First-principles data

La3MnGaSe7 (space group P63), P substituting for Se (site 2 of 3), 1 in 28
functional: r2SCAN+rVV10
remark: not the ground state
total magnetic moment per cell: 19 Bohr magnetons
largest atomic spin magnetic moment: 4.436 Bohr magnetons

zincblende cadmium monosulfide, Cd-site Ti (Ti_Cd), substituted fraction x = 1/16
functional: DD-RSH-CAM
remark: doubtful
total magnetic moment per cell: 2 Bohr magnetons
largest atomic spin magnetic moment: 1.613 Bohr magnetons

WVO4 (space group P-421m), W-site Nb (Nb_W), Nb doping level: 12.5%
functional: LDA
remark: doubtful: the cells may be in different spin or electronic states, so their differences needn't come from the stated change
total magnetic moment per cell: 17.66 Bohr magnetons

RbNa2AcI6 (space group R3), neutral Na vacancy (V_Na) (site 2 of 2), supercell size: 30 atoms
functional: r2SCAN
total magnetic moment per cell: 0.999 Bohr magnetons
largest atomic spin magnetic moment: 0.133 Bohr magnetons

ZrS3 (zirconium trisulphide) (space group P21/m), Zr-site Mg (Mg_Zr), substituted fraction x = 1/8
functional: rVV10
total magnetic moment per cell: 2 Bohr magnetons
largest atomic spin magnetic moment: 0.257 Bohr magnetons

B2 ScCo, Co-site Ir (Ir_Co), substituted fraction x = 1/16
functional: LDA
remark: doubtful
total magnetic moment per cell: 0.107 Bohr magnetons
largest atomic spin magnetic moment: 0.015 Bohr magnetons

Y2ZrO5 (space group C2/c), neutral Y interstitial, 32-atom cell
functional: PBEsol
total magnetic moment per cell: 1 Bohr magnetons
largest atomic spin magnetic moment: 0.104 Bohr magnetons

BaLaCuS2Se (space group Cmcm), Se-site P (P_Se), substituted fraction x = 1/6
functional: PBEsol
remark: doubtful
total magnetic moment per cell: 0.216 Bohr magnetons
largest atomic spin magnetic moment: 0.049 Bohr magnetons

BaLa2O4 (space group Fd-3m), Ba-site Rb (Rb_Ba), substituted fraction x = 1/4
functional: r2SCAN
remark: doubtful: the moment doesn't fit the electron count, so bands are partly filled on this k-mesh
total magnetic moment per cell: 0.774 Bohr magnetons
largest atomic spin magnetic moment: 0.103 Bohr magnetons

Ba2UCu2S5 (space group C2/m), neutral Ba vacancy (V_Ba), supercell size: 30 atoms
functional: r2SCAN
remark: doubtful: the moment doesn't fit the electron count, so bands are partly filled on this k-mesh
total magnetic moment per cell: 4.105 Bohr magnetons
largest atomic spin magnetic moment: 1.583 Bohr magnetons

MgGaAlSe2Te2 (space group P1), Se-site Bi (Bi_Se) (site 1 of 2), substituted fraction x = 1/10
functional: r2SCAN
total magnetic moment per cell: 1 Bohr magnetons
largest atomic spin magnetic moment: 0.308 Bohr magnetons

In2Si2O7 (indium pyrosilicate) (space group Fd-3m), In-site Cd (Cd_In), substituted fraction x = 1/8
functional: MS1
total magnetic moment per cell: 1 Bohr magnetons
largest atomic spin magnetic moment: 0.106 Bohr magnetons

chalcopyrite silver aluminium diselenide, Al-site Co (Co_Al), substituted fraction x = 1/8
functional: r2SCAN+rVV10
total magnetic moment per cell: 3.926 Bohr magnetons
largest atomic spin magnetic moment: 2.491 Bohr magnetons

Hf3ZrS5Te3 (space group Pm), neutral Te vacancy (next to 1 Hf and 2 Zr), 24-atom cell
functional: LDA
remark: doubtful: the moment doesn't fit the electron count, so bands are partly filled on this k-mesh
total magnetic moment per cell: 0.780 Bohr magnetons
largest atomic spin magnetic moment: 0.113 Bohr magnetons

MgSiO3 post-perovskite (space group Cmcm), Co substituting for Mg, 1 in 6
functional: PBEsol
total magnetic moment per cell: 2.999 Bohr magnetons
largest atomic spin magnetic moment: 2.517 Bohr magnetons

Sr3V2O8 (space group R-3m), Ni substituting for V, 1 in 4
functional: r2SCAN+rVV10
total magnetic moment per cell: 5 Bohr magnetons
largest atomic spin magnetic moment: 2.183 Bohr magnetons

Mg2TiO4 (space group Pbam), Nb substituting for Ti, 1 in 4
functional: r2SCAN0
remark: doubtful
total magnetic moment per cell: 0.333 Bohr magnetons
largest atomic spin magnetic moment: 0.161 Bohr magnetons

Ba2FeTaO6 (space group Fm-3m), neutral Ta vacancy, 40-atom cell
functional: PBEsol
remark: not the ground state; doubtful: the moment doesn't fit the electron count, so bands are partly filled on this k-mesh
total magnetic moment per cell: 14.33 Bohr magnetons
largest atomic spin magnetic moment: 3.185 Bohr magnetons

Sr2In4O7N (space group Pma2), middle impurity pair
functional: HSE06
total magnetic moment per cell: 2 Bohr magnetons
largest atomic spin magnetic moment: 0.749 Bohr magnetons

TiIrCoSi (space group F-43m), Ti-site Mg (Mg_Ti), Mg doping level: 25%
functional: vdW-DF2
remark: not the ground state
total magnetic moment per cell: 6 Bohr magnetons
largest atomic spin magnetic moment: 1.227 Bohr magnetons

Ca3SiO5 (C3S) (space group P63mc), O-site F (F_O) (site 3 of 3), substituted fraction x = 1/20
functional: r2SCAN
total magnetic moment per cell: 1 Bohr magnetons
largest atomic spin magnetic moment: 0.068 Bohr magnetons

perovskite YGaO3 (space group Pnma), P substituting for O (4-fold site), 1 in 24
functional: r2SCAN
total magnetic moment per cell: 1 Bohr magnetons
largest atomic spin magnetic moment: 0.411 Bohr magnetons

FrLiWO4 (space group I-4), Li-site Cd (Cd_Li), substituted fraction x = 1/4
functional: BEEF-vdW
total magnetic moment per cell: 1.001 Bohr magnetons
largest atomic spin magnetic moment: 0.289 Bohr magnetons

La2Pd2O5 (space group P42/m), Pd-site In (In_Pd), substituted fraction x = 1/8
functional: Hartree-Fock
total magnetic moment per cell: 1 Bohr magnetons
largest atomic spin magnetic moment: 0.928 Bohr magnetons